Calculated properties

According to PBEsol, orthorhombic ZrTi3Si4 in Pmm2 has a DOS near E_F (about ±0.2 eV) of 0.455 states/eV per atom.
According to PBE, hexagonal WMoN2 in P63/mmc has a DOS near E_F (about ±0.2 eV) of 0.337 states/eV per atom.
According to revPBE, orthorhombic HfTiSi4 in Amm2 has a DOS near E_F (about ±0.2 eV) of 0.243 states/eV per atom.
At the r²SCAN level, orthorhombic AgSn in Pmmn (remark: doubtful: it relaxed to a cell whose proportions differ from the given one's by over 8%) shows a DOS near E_F (about ±0.2 eV) of 0.370 states/eV per atom and an average electron speed at the Fermi level of 10.07 10⁵ m/s.